Computed values

Crystal; Case; Method; Remark; ΔE/A [meV/Å^2]
monolayer GaSe-type InS on a polar monolayer of α-In2Se3-type Ga2Se3; 1×1 on 1×1 cells, the polar layer strained to fit, as the polar layer's dipole switches from away from GaSe-type InS to toward it; rev-vdW-DF2; "not checked against measurements; sensitive to the choice of valence shells"; 0.87
single-layer WS2 on top of polar single-layer α-In2Se3; √7×√7 on 2×2, rotated 19°, polar layer strained to match, dipole switched from pointing away from WS2 to pointing toward it; rev-vdW-DF2; "not checked against measurements; sensitive to the choice of valence shells"; 1.29